Calculated properties

CuTaS3 (Pnma) | a photovoltaic cell's simulation (drift-diffusion, with HSE06's gap and AMSET on r²SCAN's bands) | photovoltaic efficiency η in sunlight 11.37 % | solar cell fill factor in sunlight 69 % | short-circuit current per unit incident power under solar illumination 355 mA/W | open-circuit voltage (V_OC) in sunlight 0.46 V
SbAsSe3 (Pnma), light: sun, lifetime: 1, gap: HSE06, bands: semilocal | a photovoltaic cell's simulation (drift-diffusion, with HSE06's gap and AMSET on r²SCAN's bands) | photovoltaic efficiency η in sunlight 6.73 % | open-circuit voltage (V_OC) in sunlight 0.31 V | short-circuit current per unit incident power under solar illumination 355 mA/W | solar cell fill factor in sunlight 61 %